| Compound | Symmetry | System | Theory | Remark | Result |
|---|---|---|---|---|---|
| ordered HfSe1.5Te0.5 | No. 8 | nanosheet, 2-layer slab | optB88-vdW | doubtful | work function Φ 5.14 eV |
| Mg5O6Zn | - | (100)-oriented film, approx. thickness 13 Å, Sn instead of the outermost Mg | DFT (PBEsol) | - | average nearest-neighbor distance ⟨d_NN⟩ 2.087 Å; thickness d from the bottommost to the topmost atom 12.69 Å; distance from a substituted site to the nearest host atom in the film 2.243 Å |
| FeNiPt2 | No. 47 | (110) surface, 8.6 Å thick film | RPBE | - | net spin moment 1.11 μB/atom |
| PbSeSnTe | No. 160 | neutral lead vacancy (VPb), supercell of 28 atoms | DFT (PBE) | - | average displacement of first-nearest-neighbor atoms away from the defect site 0.107 Å; greatest distance moved by any host atom 0.224 Å |
| HfTiO4 | P21/m | (010) surface, 7.7 Å film | PBEsol+U | doubtful: it includes the strain energy of another functional's geometry | surface energy σ 0.60 J/m2 |
| CoFeNi | No. 44 | - | MACE-MPA-0 (machine-learned potential) | - | volume per atom 11.3 Å3/atom |
| HfS8SnZr2 | No. 8 | nanosheet, layer count 1 | r²SCAN+D3(BJ) | - | electron affinity χ 5.55 eV |
| TiTa2Si6 | C222 | - | DFT (PBE) | - | volume per atom 14.5 Å3/atom |